DFT results

Crystal  Symmetry  System  Method  Remark  Result
SnGa₄Ca₂Ge  Cmmm  -  GGA-PBEsol  -  V/N 20.6 Å³/atom
GaSF  Pnnm  two-dimensional (2D) nanosheet, 1 layer  LDA  -  ionization potential (IP) 8.80 eV
In₅PtCa  P4/mmm  -  rev-vdW-DF2  -  density of electronic states g(E) within roughly 0.4 eV on either side of the Fermi level 0.348 states/eV per atom
SrGe₂As₂  -  Vac_Sr⁰ center in a sheet, 35-atom cell  HSEsol  -  EA 4.79 eV
InCd₅Pd₂  P3m1  -  PET-OMat-S (machine-learned potential)  -  V/N 20.9 Å³/atom
In₄Rh  P2/m  Inᵢ⁰ center, 30-atom cell  r²SCAN  -  largest displacement of a host atom 0.342 Å
FeBaO₆I(112̄0) slab  P312  7.9 Å film  r2SCAN+rVV10  not the ground state  maximum spin magnetic moment on a single atom 2.877 Bohr magnetons
LiF2H  P63/mmc  neutral H vacancy, 32-atom cell  WC  -  total spin magnetic moment of the cell 1 Bohr magnetons; maximum spin magnetic moment on a single atom 0.368 Bohr magnetons
IrNaS₂(101̄0) slab  P3̄m1  9.4 Å film  GGA-PBEsol  -  work function 4.49 eV
MgGeAsP  I212121  -  GGA-PBEsol  -  V/N 23.3 Å³/atom
AgKFr₂F₆  Fm3̄m  Fᵢ⁰ center, 30-atom cell, from the pure elements  SG4  doubtful: it includes the strain energy of another functional's geometry  ΔE_f 0.67 eV
B19 VPt  Pmma  -  r²SCAN  -  formation energy per atom -0.60 eV atom⁻¹
InS  R3̄m  two-dimensional (2D) nanosheet, 4 layers  r2SCAN+D3(BJ)  -  cleavage energy 0.28 J/m²
NbS  P3m1  -  TM  -  density of electronic states g(E) within roughly 0.4 eV on either side of the Fermi level 0.618 states/eV per atom
Ag₃Cs₃AsP  R3m  -  r²SCAN  doubtful  average electron effective mass 0.45 m_0
Sn2SSeTe2  C2/m  neutral S-on-Sn antisite (next to 2 Se and 4 Te), 36-atom cell  LDA  -  density of electronic states g(E) within roughly 0.4 eV on either side of the Fermi level 0.307 states/eV per atom
Al₃Zn₂NiY₃(101̄0) slab  P6̄2m  6.0 Å film  GGA-PBEsol  -  density of electronic states g(E) within roughly 0.2 eV on either side of the Fermi level 0.974 states/eV per atom
MnFePdNi  P3m1  -  WC  doubtful  density of electronic states g(E) within roughly 0.4 eV on either side of the Fermi level 1.192 states/eV per atom; spin polarization near the Fermi level 3.54 %; maximum spin magnetic moment on a single atom 1.399 Bohr magnetons
In₂ZnSiN₄  I4̄2m  -  SevenNet-0+D3(BJ) (machine-learned potential)  -  V/N 13.0 Å³/atom
Ga₅In₃P₇As  Pmm2  Pb_Ga center (site 4 of 5), 1 in 10  HSE06  doubtful: it includes the strain energy of another functional's geometry  substitution energy 2.22 eV
Hf₅C₄N  Immm  -  r2SCAN+SOC  doubtful: it includes the strain energy of another functional's geometry  formation energy per atom -1.35 eV atom⁻¹
CuSrGe(110) slab  I4₁md  6.1 Å film  HSE06  doubtful: it includes the strain energy of another functional's geometry  surface energy 0.83 J/m²
SnSb₂Te₄  R3̄m  -  optB88-vdW  -  calculated largest energy gap near the Fermi level 0.282 eV; calculated HOMO-LUMO gap 0.282 eV
Ge₉C(112̄0) slab  R3m  7.8 Å film  r²SCAN  -  EA 4.62 eV